Computed values

r²SCAN predicts that ThPtSi in P63mc, No. 186 has a magnetic moment of 0.00 μB/atom.
r²SCAN gives KBa in P-3m1, No. 164 a magnetic moment of 0.04 μB/atom.
r2SCAN+rVV10 predicts that NaTlTe in P4/nmm, No. 129 has a magnetic moment of 0.00 μB/atom.
r2SCAN+rVV10 predicts that SrBeH4 in I41/amd, No. 141 has a magnetic moment of 0.00 μB/atom.
GGA-PBEsol gives ThPo in P-6m2, No. 187 a magnetic moment of 0.00 μB/atom.
r²SCAN gives CsNaAc2O4 in R3m, No. 160 a magnetic moment of 0.00 μB/atom.
GGA-PBEsol predicts that Sr2ScTaO6 in P21/c, No. 14 has a magnetic moment of 0.00 μB/atom.
r²SCAN predicts that Li4Au2InSn in R3m, No. 160 has a magnetic moment of 0.00 μB/atom.